Crystal	Case	Functional	Remark	log10 of the rate constant for desorption in s⁻¹ at 200 °C	log10 of the rate constant for desorption in s⁻¹ at 300 °C	log10 of the rate constant for desorption in s⁻¹ at 400 °C
adsorbed SiH2F2 on Co/Si-terminated CoSi(100)	-	detailed balance with unit sticking on r²SCAN+rVV10//rev-vdW-DF2	the same calculation in rev-vdW-DF2 missed its lab check on binding energies; some starts fell apart, so it may be short-lived; the slab's lower magnetic state isn't used	1.3	3.9	5.6
cyclo[CH(SiCl3)CHCHCHCH] adsorbed on Si-terminated ZrSi2(021) (axes c < a < b)	-	detailed balance with unit sticking on rev-vdW-DF2	this method missed its lab check on binding energies	3.8	6.5	8.3
Al(C2H5)2F on Al-terminated RuAl(100)	-	detailed balance with unit sticking on RPBE//rev-vdW-DF2	the same calculation in rev-vdW-DF2 missed its lab check on binding energies	8.8	10.5	11.7
O2 adsorbed on Rh(211)	-	detailed balance with unit sticking on RPBE//rev-vdW-DF2	the same calculation in rev-vdW-DF2 missed its lab check on binding energies; some starts fell apart, so it may be short-lived	-0.4	2.5	4.5
SiH3Cl* on the Si-terminated RhSi(011) surface (MnP structure type, axes b < a < c)	-	detailed balance with unit sticking on r²SCAN+rVV10//rev-vdW-DF2	the same calculation in rev-vdW-DF2 missed its lab check on binding energies; some starts fell apart, so it may be short-lived	8.9	10.1	10.9
Hacac adsorbed on Sc/Si-terminated ScSi(010) (axes c < a < b)	Hacac: acetylacetone (enol)	detailed balance with unit sticking on optB88-vdW//rev-vdW-DF2	the same calculation in rev-vdW-DF2 missed its lab check on binding energies; the program warned about an electronic state	-12.2	-6.8	-3.1
adsorbed TiF4 on Si/Ti-terminated Ti5Si3(0001)	-	detailed balance with unit sticking on rev-vdW-DF2	this method missed its lab check on binding energies; the program warned about an electronic state	-8.2	-3.8	-0.8
SiCl4 adsorbed on Ni-terminated δ-Ni2Si(100) (axes b < a < c)	-	detailed balance with unit sticking on optB88-vdW//rev-vdW-DF2	the same calculation in rev-vdW-DF2 missed its lab check on binding energies	6.4	8.0	9.1
SiCl4 on Si-terminated Mo3Si(110)	-	detailed balance with unit sticking on r²SCAN+rVV10//rev-vdW-DF2	the same calculation in rev-vdW-DF2 missed its lab check on binding energies	11.3	11.9	12.4
SiH3N(C(CH3)(NCH3))(CH3) on the NiSi(111) surface terminated by both Ni and Si	-	detailed balance with unit sticking on optB88-vdW//rev-vdW-DF2	the same calculation in rev-vdW-DF2 missed its lab check on binding energies; some starts fell apart, so it may be short-lived	-2.5	1.6	4.5
SiCl3OH adsorbed on Si-terminated hexagonal MoSi2(10-11)	-	detailed balance with unit sticking on rev-vdW-DF2	this method missed its lab check on binding energies	11.4	12.3	12.8
PH3 adsorbed on Ru/Si-terminated CsCl-type RuSi(110)	-	detailed balance with unit sticking on optB88-vdW//rev-vdW-DF2	the same calculation in rev-vdW-DF2 missed its lab check on binding energies; some starts fell apart, so it may be short-lived	1.7	4.0	5.7